YPd2Al3 in #191 / MACE-MPA-0 (machine-learned potential) / volume 17.8 Å³ per atom
Ag4CuSi in P4/mmm / PET-OMat-S (machine-learned potential) / volume 18.5 Å³ per atom
ZrSnTaSe4Te2 in #8 / BEEF-vdW / volume 29.8 Å³ per atom
NbPdZn2 in #123 / PBEsol (remark: doubtful: it relaxed to a cell whose proportions differ from the given one's by over 8%) / volume 14.7 Å³ per atom